{"compound": "CaMgCu2Al2", "space_group": "Cmmm", "system": "(201) surface", "method": "PBEsol", "vacuum work function [eV]": 3.74}
{"compound": "Ti2RuCu", "space_group": "P4/mmm", "system": "(111) surface", "method": "r²SCAN", "vacuum work function [eV]": 4.31}
{"compound": "hexagonal PtTl(10-13) slab", "space_group": "P6/mmm", "method": "r²SCAN", "vacuum work function [eV]": 4.24}
{"compound": "monoclinic As4Au2La2Tb(001) slab", "space_group": "C2/m", "method": "r²SCAN", "vacuum work function [eV]": 5.33}
{"compound": "tetragonal NSi2ThV2(101) slab", "space_group": "P4/mmm", "method": "r²SCAN", "vacuum work function [eV]": 4.06}
{"compound": "1T-HfTe2(0001) slab", "method": "r2SCAN+rVV10", "vacuum work function [eV]": 4.89}
{"compound": "tetragonal Al13Cu2Ge2Ni12(130) slab", "space_group": "P4/m", "system": "no spin", "method": "r²SCAN", "vacuum work function [eV]": 4.75}
{"compound": "monoclinic Ir2PRu2Si3(20-1) slab", "space_group": "P2_1/c", "method": "r²SCAN", "vacuum work function [eV]": 4.95}
{"compound": "monoclinic Cs3S12Sc8(001) slab", "space_group": "P2/m", "method": "r2SCAN+rVV10", "vacuum work function [eV]": 2.23}
{"compound": "Sb4Se3", "space_group": "R-3m", "system": "(0001) surface", "method": "r2SCAN+D4", "vacuum work function [eV]": 4.74}
{"compound": "Sr2HgBi", "space_group": "P4/mmm", "system": "(111) surface", "method": "r2SCAN+rVV10", "vacuum work function [eV]": 3.09}
{"compound": "LiTaIr2", "space_group": "Fm-3m", "system": "(110) surface", "method": "r²SCAN", "vacuum work function [eV]": 4.44}
{"compound": "rhombohedral BaPdPt2(0001) slab", "space_group": "R-3m", "method": "r²SCAN", "vacuum work function [eV]": 2.11}
{"compound": "tetragonal AsSYZr(001) slab", "space_group": "P4/nmm", "method": "r²SCAN", "vacuum work function [eV]": 2.14}
{"compound": "orthorhombic Ag2Pt(131) slab", "space_group": "Cmcm", "method": "r2SCAN+rVV10", "vacuum work function [eV]": 4.97}
{"compound": "tetragonal Au3Zn(101) slab", "space_group": "I4/mmm", "method": "r²SCAN", "vacuum work function [eV]": 4.91}